PBE0-D3(BJ)//ωB97X-D3(BJ) gives the gas-phase oxidative addition Ru(acac)2(CO) + CH3CH2I → Ru(C2H5)(acac)2I(CO) (acac: acetylacetonate) (remark: the same calculation in ωB97M-V missed its lab check on transition metals' reaction enthalpies; the path may end in a higher isomer of the product) a ΔH_rxn at 298 K of 28.8 kJ/mol. ωB97M-V//ωB97X-D3(BJ) predicts that the gas-phase ligand exchange MoHCp(CO)3 + AlCl3 → MoHCl(CO)3 + AlCpCl2 (remark: not checked against measurements) has a ΔH_rxn at 298 K of 192.8 kJ/mol, a ΔrG(100 °C, 1 bar) of 177.8 kJ/mol, a ΔrG(200 °C, 1 bar) of 174.0 kJ/mol, a ΔrG(300 °C, 1 bar) of 170.2 kJ/mol and a ΔrG(400 °C, 1 bar) of 166.4 kJ/mol. CCSD(T)//ωB97X-D3(BJ) predicts that the gas-phase ligand exchange WO(CH3)Cl3 + Al(CH3)3 → WO(CH3)2Cl2 + Al(CH3)2Cl (remark: not checked against measurements) has a ΔH_rxn at 298 K of -63.9 kJ/mol. PW6B95-D3(BJ)//ωB97X-D3(BJ) predicts that the gas-phase ligand exchange Rh(Me-amd)(CO)2 + AlCl3 → RhCl(CO)2 + Al(Me-amd)Cl2 (Me-amd: N,N'-dimethylacetamidinate) (remark: not checked against measurements) has a ΔH_rxn at 298 K of -28.7 kJ/mol.